Task: estimate the r2SCAN+rVV10 result for BaCuAsS4 [I-4].
Answer: one-dimensional r.m.s. amplitude of vibration of barium atoms at 298 K 0.133 Å, one-dimensional r.m.s. amplitude of vibration of copper atoms at 298 K 0.138 Å, one-dimensional r.m.s. amplitude of vibration of arsenic atoms at 298 K 0.116 Å and one-dimensional r.m.s. amplitude of vibration of sulfur atoms at 298 K 0.148 Å

Q: What does r2SCAN meta-GGA give for monoclinic CaScAlSiO6 [#14]?
A: The one-dimensional r.m.s. amplitude of vibration of calcium atoms at 298 K is 0.086 Å, the one-dimensional r.m.s. amplitude of vibration of scandium atoms at 298 K is 0.065 Å, the one-dimensional r.m.s. amplitude of vibration of aluminum atoms at 298 K is 0.065 Å, the one-dimensional r.m.s. amplitude of vibration of silicon atoms at 298 K is 0.062 Å and the one-dimensional r.m.s. amplitude of vibration of oxygen atoms at 298 K is 0.079 Å.

Q: What does r2SCAN meta-GGA give for orthorhombic RbBaPO4 [#62]?
A: The one-dimensional r.m.s. amplitude of vibration of rubidium atoms at 298 K is 0.110 Å, the one-dimensional r.m.s. amplitude of vibration of barium atoms at 298 K is 0.094 Å, the one-dimensional r.m.s. amplitude of vibration of phosphorus atoms at 298 K is 0.082 Å and the one-dimensional r.m.s. amplitude of vibration of oxygen atoms at 298 K is 0.112 Å.

Task: estimate the r2SCAN meta-GGA result for α-Zn2V2O7.
Answer: one-dimensional r.m.s. amplitude of vibration of zinc atoms at 298 K 0.095 Å, one-dimensional r.m.s. amplitude of vibration of vanadium atoms at 298 K 0.089 Å and one-dimensional r.m.s. amplitude of vibration of oxygen atoms at 298 K 0.122 Å

Q: What does r2SCAN meta-GGA give for α-MnAs?
A: The one-dimensional r.m.s. amplitude of vibration of manganese atoms at 298 K is 0.088 Å and the one-dimensional r.m.s. amplitude of vibration of arsenic atoms at 298 K is 0.085 Å.

Q: What does r2SCAN meta-GGA give for KYSiS4 [P21]?
A: The one-dimensional r.m.s. amplitude of vibration of potassium atoms at 298 K is 0.172 Å, the one-dimensional r.m.s. amplitude of vibration of yttrium atoms at 298 K is 0.105 Å, the one-dimensional r.m.s. amplitude of vibration of silicon atoms at 298 K is 0.102 Å and the one-dimensional r.m.s. amplitude of vibration of sulfur atoms at 298 K is 0.115 Å.

Q: What does r2SCAN meta-GGA give for orthorhombic MgMnVS4 [#44]?
A: The one-dimensional r.m.s. amplitude of vibration of magnesium atoms at 298 K is 0.102 Å, the one-dimensional r.m.s. amplitude of vibration of manganese atoms at 298 K is 0.092 Å, the one-dimensional r.m.s. amplitude of vibration of vanadium atoms at 298 K is 0.090 Å and the one-dimensional r.m.s. amplitude of vibration of sulfur atoms at 298 K is 0.099 Å.

Task: estimate the r2SCAN+rVV10 result for alpha-SnTe.
Answer: one-dimensional r.m.s. amplitude of vibration of tin atoms at 298 K 0.130 Å and one-dimensional r.m.s. amplitude of vibration of tellurium atoms at 298 K 0.108 Å

Q: What does r2SCAN meta-GGA give for FeRh2Se4 [C2/m]?
A: The one-dimensional r.m.s. amplitude of vibration of iron atoms at 298 K is 0.107 Å, the one-dimensional r.m.s. amplitude of vibration of rhodium atoms at 298 K is 0.077 Å and the one-dimensional r.m.s. amplitude of vibration of selenium atoms at 298 K is 0.084 Å.

Task: estimate the r2SCAN meta-GGA result for cubic YSc3O6 [#206].
Answer: one-dimensional r.m.s. amplitude of vibration of yttrium atoms at 298 K 0.065 Å, one-dimensional r.m.s. amplitude of vibration of scandium atoms at 298 K 0.063 Å and one-dimensional r.m.s. amplitude of vibration of oxygen atoms at 298 K 0.073 Å

Task: estimate the r2SCAN meta-GGA result for alpha-FeSi2.
Answer: one-dimensional r.m.s. amplitude of vibration of iron atoms at 298 K 0.058 Å and one-dimensional r.m.s. amplitude of vibration of silicon atoms at 298 K 0.062 Å

Task: estimate the r2SCAN meta-GGA result for hexagonal CaAl2O4.
Answer: one-dimensional r.m.s. amplitude of vibration of calcium atoms at 298 K 0.096 Å, one-dimensional r.m.s. amplitude of vibration of aluminum atoms at 298 K 0.074 Å and one-dimensional r.m.s. amplitude of vibration of oxygen atoms at 298 K 0.097 Å

Q: What does r2SCAN meta-GGA give for L12 TaIr3?
A: The one-dimensional r.m.s. amplitude of vibration of tantalum atoms at 298 K is 0.049 Å and the one-dimensional r.m.s. amplitude of vibration of iridium atoms at 298 K is 0.047 Å.

Task: estimate the r2SCAN meta-GGA result for tetragonal Hf3Pd4Bi2Sb2 [#121].
Answer: one-dimensional r.m.s. amplitude of vibration of hafnium atoms at 298 K 0.073 Å, one-dimensional r.m.s. amplitude of vibration of palladium atoms at 298 K 0.079 Å, one-dimensional r.m.s. amplitude of vibration of bismuth atoms at 298 K 0.081 Å and one-dimensional r.m.s. amplitude of vibration of antimony atoms at 298 K 0.077 Å

Q: What does r2SCAN meta-GGA give for rhombohedral Cr2Se3 [#148]?
A: The one-dimensional r.m.s. amplitude of vibration of chromium atoms at 298 K is 0.079 Å and the one-dimensional r.m.s. amplitude of vibration of selenium atoms at 298 K is 0.082 Å.

Q: What does r2SCAN+rVV10 give for WMoTe3Se [P3m1]?
A: The one-dimensional r.m.s. amplitude of vibration of tungsten atoms at 298 K is 0.073 Å, the one-dimensional r.m.s. amplitude of vibration of molybdenum atoms at 298 K is 0.073 Å, the one-dimensional r.m.s. amplitude of vibration of tellurium atoms at 298 K is 0.078 Å and the one-dimensional r.m.s. amplitude of vibration of selenium atoms at 298 K is 0.079 Å.